DFT results

CaPt3P (P4/nmm)
functional: r2SCAN+rVV10
E_form: -0.94 eV atom⁻¹

zircon-type ScPO4 (I41/amd)
functional: an independent-particle absorption spectrum (r2SCAN, shifted to HSE06's gap)
ion-clamped dielectric constant within the independent-particle approximation (IPA): 3.26
polarization-dependent absorption edge shift: 0.03 eV
abs. coeff. (589 nm): 0.00 per μm
Δn(589 nm): 0.101
calculated blueshift of the optical absorption onset from the electronic band gap: 0.31 eV

AgCd (Pm-3m)
functional: DFT (r2SCAN)
net spin moment: 0.00 μB/atom

LuCuTeSe (P3m1)
functional: hybrid DFT (HSE06)
calculated minimum direct energy gap: 2.61 eV

PbTiSiO5 (C2/c)
functional: DFT (r2SCAN)
crystallographic density Dx: 6.06 g cm⁻³
cohesive energy per atom: 6.01 eV atom⁻¹

KF3 (P4/mbm)
functional: DFT (r2SCAN)
E_form: -1.55 eV atom⁻¹

HgSb2S4 (C2/m)
functional: r2SCAN+rVV10
net spin moment: 0.00 μB/atom

RbAu4HgP2 (I4/mmm)
functional: DFT (r2SCAN)
V/N: 31.3 Å^3/atom

BaLaInTe3 (Imm2)
functional: hybrid DFT (HSE06)
E_form: -1.48 eV atom⁻¹

BaZnSi (P6_3/mmc)
functional: DFT (r2SCAN)
smallest principal plasma frequency: 1.24 eV
maximum plasma frequency over all directions: 2.36 eV
square root of the Fermi-surface average of v_F²: 4.60 10⁵ m/s
resistivity–MFP product: 55.5 10⁻¹⁶ Ω m²
resistivity–mean free path product along the most favorable axis: 43.1 10⁻¹⁶ Ω m²
worst-axis ρλ product: 130.7 10⁻¹⁶ Ω m²

LiSr2ReO6 (I4/m)
functional: r2SCAN, of the electrons alone, at long wavelengths
refraction index: 2.080
Δn: 0.007

RaZrS3 (Pnma)
functional: r2SCAN+rVV10
crystallographic density Dx: 5.38 g cm⁻³
signed distance to the hull of all other phases (positive above): -17 meV/atom
cohesive energy per atom: 5.51 eV atom⁻¹

β-cadmium oxalate
functional: DFT (r2SCAN)
net spin moment: 0.00 μB/atom

KLi2SbS4 (I-42m)
functional: DFT (r2SCAN)
high-frequency dielectric constant ε∞ (r2SCAN): 4.12

Na3Sn (Immm)
functional: DFT (r2SCAN)
E_form: -0.19 eV atom⁻¹

Na2BiSbO6 (R3)
functional: r2SCAN, with polar phonons by Feynman's polaron
mp* (large electron polaron): 0.639 m0